DFT results

At the r2SCAN level, InGaZnO4 (R3m) with Ta on 4% of the In sites (4.9×10²⁰ cm⁻³) (crystal with Ga and Zn in separate layers, periodic array of neutral dopants, at the undoped r2SCAN lattice, no spin-orbit coupling) (remark: not checked against measurements) shows a center of the conduction-band Ta d level relative to the valence band edge of 3.47 eV, an energy above the valence band edge of the bottom of the conduction-band Ta d level of 3.27 eV, a maximum energy of the Ta d band within the conduction band (VBM = 0) of 3.69 eV, a fractional occupation of the Ta d level in the conduction band of 0.0 % and a Ta character of the Ta d level in the conduction band of 54 %.